Computed values

4H-silicon carbide, Y_Si, lowest-energy structure taken separately for each charge / HSE06 (remark: not checked against measurements) / transition level above valence band (0/-1): 0.80 eV / pressure coefficient of the transition level's height above the valence band (0/-1): 6 meV/GPa / pressure coefficient of the transition level's depth below the conduction band (0/-1): -4 meV/GPa
monoclinic HfO2 (P21/c), W on Hf's site, net spin 1 μB at charge +1 and 2 μB at charge 0 / HISS (remark: this method missed its lab check) / transition level above valence band (+1/0): 3.89 eV / transition level below conduction band (+1/0): 2.68 eV
α-silicon nitride (#159), Re_Si, substitutional on Wyckoff letter c (multiplicity 6), nitrogen coordination number 4, mean neighbour distance 1.74 Å / DD-RSH-CAM (remark: spin-orbit coupling matters here, and is left out; less sure for a partly filled d or f shell; a charge may not be stable; the carriers may be the host's own) / transition level above valence band (+3/+2): 0.14 eV / transition level below conduction band (+3/+2): 7.11 eV
in-layer sulfur interstitial in freestanding single-layer 2H-WS2 biaxially stretched by 4% / r2SCAN+rVV10+SOC (remark: the same atoms are lower as another defect; one charge is never the lowest in HSE06 (negative U); such values missed their lab check) / transition level above valence band (0/-1): 1.50 eV / transition level below conduction band (0/-1): -0.51 eV / transition level relative to the vacuum level (0/-1): -4.17 eV
diamond cubic silicon, Cr_Si, total magnetic moment 2 μB for q = 0 and 3 μB for q = -1 / HSE06 (remark: may be a broken-symmetry spin state) / transition level above valence band (0/-1): 0.88 eV / transition level below conduction band (0/-1): 0.26 eV